Calculations on MgCd2Se3 (Imm2, No. 44) with HSE06 yield a heat of formation of -0.98 eV/atom.
With r2SCAN, we obtain for CaCoC2 (Amm2, No. 38) a heat of formation of -0.11 eV/atom.
Calculations on delta′-strontium metasilicate with r2SCAN yield a mass density of 3.98 g/cc, an energy relative to competing phases of 26 meV atom⁻¹ and a cohesive energy per atom of 6.24 eV/atom. Measurements on SrSiO3 (monoclinic, C2/c) find a density of 3.65 g/cm³.
With r2SCAN, we obtain for ScBe5 (P6/mmm, No. 191) a heat of formation of -0.21 eV/atom.
With r2SCAN+rVV10, we obtain for Hf5Zn3 (P4/mmm, No. 123) an elastic shear modulus of 60 GPa and a Young's modulus E of 156 GPa.
Calculations on the (100) facet of SrSnO2 (Pmmn, No. 59) (against: water) with band alignment (HSE06, as a correction to r2SCAN+rVV10) yield an energy difference EC − E(H⁺/H₂) at pH 7 (HSE06, vacuum scale) of 1.03 eV, a depth of the valence band edge below the water oxidation level at pH 7 with the HSE06 hybrid functional of -0.49 eV and a lesser of the available HER and OER overpotentials in neutral water at the HSE06 level of -0.49 eV.
With DD-r2SCANH with spin-orbit coupling, we obtain for Ba3Mo2O9 (R-3c, No. 167) a computed band-gap energy of 5.36 eV.
Calculations on NiTeO3 (Pnma) with r2SCAN+U+rVV10 yield an elastic shear modulus of 70 GPa and a Young's modulus E of 177 GPa.
With r2SCAN+rVV10, we obtain for LiTi2Cl6 (P-31m, No. 162) an E_exf of 12.7 meV/Å^2 and an exfoliation energy excluding the vdW contribution of 2.07 meV/Å^2.
With r2SCAN, we obtain for Ba4Sr2Y3Sb3O18 (P1, No. 1) a net magnetization of 0.00 μB/atom.
Calculations on K2Na4Fe2O5 (P4_2/mnm, No. 136) with r2SCAN+U yield a net magnetization of 0.00 μB/atom.
Calculations on Ho2GaSi (P2_1/m, No. 11) with r2SCAN (remark: 4f moments left out; the magnetic order is undecided) yield a net magnetization of 0.09 μB/atom.
Calculations on the (100) facet of EuMn2O5 (Pbam, No. 55) with r2SCAN yield a surface formation energy of 1.09 J m-2.
Calculations on B2 CaCd (Pm-3m) with r2SCAN+rVV10 yield a net magnetization of 0.00 μB/atom.
Calculations on Sr7Pd24ZrO32 (Im-3) with r2SCAN yield an elastic shear modulus of 68 GPa and a Young's modulus E of 180 GPa.
Calculations on Bi2In4S9 (P2_1/m, No. 11) with r2SCAN yield a r2SCAN electronic dielectric constant of 8.12.
Calculations on Cu2HgGeTe4 (I-42m) with HSE06+D3 yield a computed band-gap energy of 0.49 eV.
With HSE06, we obtain for Hf2ZrN4 (Fd-3m, No. 227) a computed smallest direct gap of 2.01 eV and a computed energy gap including spin-orbit interaction of 1.79 eV.
With r2SCAN, we obtain for FeW23N48 (C222, No. 21) a heat of formation of -0.23 eV/atom.
Calculations on the (101) facet of Ni3Pt (Pmmm, No. 47) with r2SCAN yield a r2SCAN molecular adsorption energy of H2O of -0.48 eV.
With r2SCAN, we obtain for Zn2SnO4 (zinc orthostannate) (Pnma, No. 62) a cell volume per atom of 14.3 Å³/atom.
Calculations on YTa2N4 (Cmcm, No. 63) with r2SCAN yield a heat of formation of -1.57 eV/atom.
With r2SCAN+D4, we obtain for Zr(HF)(HNO3)15(XeF2)12(NO3)Xe3F7 (Cm, No. 8) a cell volume per atom of 14.7 Å³/atom.
Calculations on Sr2LaPt (P4/nmm) with r2SCAN yield a mass density of 5.09 g/cc, an energy relative to competing phases of 10 meV atom⁻¹, a cohesive energy per atom of 3.94 eV/atom and a Fermi-level density of states of 0.69 per eV per atom.
With r2SCAN+rVV10, we obtain for Bi11In20MoSe48 (P1, No. 1) (remark: the magnetic order is undecided) a net magnetization of 0.04 μB/atom.
Calculations on Hf4N (Pm-3m, No. 221) (non-spin-polarized) with r2SCAN yield a computed band-gap energy of 0.00 eV.
With LDA, we obtain for B27 hafnium monoboride an elastic shear modulus of 173 GPa and a Young's modulus E of 408 GPa.
With HSE06, we obtain for SrGa2O(BO3)2 (R-3c, No. 167) a computed smallest direct gap of 5.75 eV.
Calculations on m-hafnium oxide (start: r²SCAN) with GW (G₀W₀@r2SCAN) yield a computed band-gap energy of 6.21 eV. In the lab, it shows a band gap of 5.8 eV (monoclinic).
Calculations on CuMgInTe3 (I-42d) with HSE06 yield a computed smallest direct gap of 1.52 eV, a computed energy gap including spin-orbit interaction of 1.28 eV, a mass density of 5.13 g/cc and an energy relative to competing phases of 11 meV atom⁻¹.
Calculations on the (10-11) facet of InHf3N2 (P6_3/mmc, No. 194) with r2SCAN yield a surface formation energy of 1.75 J m-2.
Calculations on the (001) facet of Y5Te4Se (I4/m, No. 87) with r2SCAN yield a r2SCAN molecular adsorption energy of CH4 of -0.15 eV.